{"formula": "vacancy-compensated Al-doped Pca2₁ Hf0.75Zr0.25O2, Al on 6.25% of cation sites and vacancies on 1.56% of O sites", "case": "stress-free, one quasi-random Hf23Zr7Al2O63 cell", "xc": "r²SCAN+rVV10", "Al effective coordination number": 5.0, "mean bond distance of Al to its bonded neighbours [Å]": 1.900, "Hf effective coordination number": 6.6, "mean bond distance of Hf to its bonded neighbours [Å]": 2.124, "Zr effective coordination number": 6.6, "mean bond distance of Zr to its bonded neighbours [Å]": 2.133}
{"formula": "tetragonal (P42/nmc) HfO2 with Al on 9.38% of the cation sites and V on 9.38% of the cation sites", "case": "stress-free, one quasi-random Hf26Al3V3O64 cell", "xc": "r²SCAN+rVV10", "remark": "the tetragonal cell is distorted, and is tetragonal only on average", "Al effective coordination number": 4.0, "mean bond distance of Al to its bonded neighbours [Å]": 1.812, "Hf effective coordination number": 6.3, "mean bond distance of Hf to its bonded neighbours [Å]": 2.113, "V effective coordination number": 4.6, "mean bond distance of V to its bonded neighbours [Å]": 1.796}
{"formula": "layered hexagonal (held flat) Al0.67Sc0.33N with Y on 16.7% of the cation sites", "case": "clamped to the wurtzite phase's (0001) plane at -2% biaxial strain, one quasi-random Al24Sc16Y8N48 cell", "xc": "r²SCAN+rVV10", "Al effective coordination number": 3.4, "mean bond distance of Al to its bonded neighbours [Å]": 1.866, "Sc effective coordination number": 4.3, "mean bond distance of Sc to its bonded neighbours [Å]": 2.079, "Y effective coordination number": 4.5, "mean bond distance of Y to its bonded neighbours [Å]": 2.215}
{"formula": "layered hexagonal (held flat) AlN with Mg on 12.5% of the cation sites and Zr on 12.5% of the cation sites, with the dopants filling whole columns along c", "case": "stress-free, Al36Mg6Zr6N48 cell", "xc": "r²SCAN+rVV10", "Al effective coordination number": 4.3, "mean bond distance of Al to its bonded neighbours [Å]": 1.950, "Zr effective coordination number": 4.8, "mean bond distance of Zr to its bonded neighbours [Å]": 2.093, "Mg effective coordination number": 4.9, "mean bond distance of Mg to its bonded neighbours [Å]": 2.089}
{"formula": "rock salt AlN with Ga on 8.33% of the cation sites and Gd on 8.33% of the cation sites", "case": "stress-free, one quasi-random Al40Ga4Gd4N48 cell", "xc": "r²SCAN+rVV10", "Al effective coordination number": 5.7, "mean bond distance of Al to its bonded neighbours [Å]": 2.045, "Gd effective coordination number": 6.0, "mean bond distance of Gd to its bonded neighbours [Å]": 2.266, "Ga effective coordination number": 5.5, "mean bond distance of Ga to its bonded neighbours [Å]": 2.079}
{"formula": "zinc-blende phase of AlN in which magnesium substitution for 6.25% of the cations is compensated by vacancies on 2.08% of the nitrogen sublattice", "case": "stress-free, one quasi-random Al45Mg3N47 cell", "xc": "r²SCAN+rVV10", "Al effective coordination number": 3.9, "mean bond distance of Al to its bonded neighbours [Å]": 1.889, "Mg effective coordination number": 3.3, "mean bond distance of Mg to its bonded neighbours [Å]": 1.991, "N effective coordination number": 4.0, "mean bond distance of N to its bonded neighbours [Å]": 1.893}
{"formula": "zinc-blende phase of AlN in which beryllium substitution for 18.8% of the cations is compensated by vacancies on 6.25% of the nitrogen sublattice", "case": "stress-free, one quasi-random Al39Be9N45 cell", "xc": "r²SCAN+rVV10", "Al effective coordination number": 3.8, "mean bond distance of Al to its bonded neighbours [Å]": 1.874, "Be effective coordination number": 3.3, "mean bond distance of Be to its bonded neighbours [Å]": 1.732, "N effective coordination number": 3.9, "mean bond distance of N to its bonded neighbours [Å]": 1.845}
{"formula": "h-BN-like Al0.75Sc0.25N with 6.25% Hf and 2.08% compensating vacancies on the cation sublattice, constrained to be planar", "case": "clamped to the wurtzite phase's (0001) plane at +2% biaxial strain, one quasi-random Al32Sc12Hf3N48 cell", "xc": "r²SCAN+rVV10", "Al effective coordination number": 4.0, "mean bond distance of Al to its bonded neighbours [Å]": 1.915, "Sc effective coordination number": 4.6, "mean bond distance of Sc to its bonded neighbours [Å]": 2.080, "Hf effective coordination number": 4.7, "mean bond distance of Hf to its bonded neighbours [Å]": 2.060}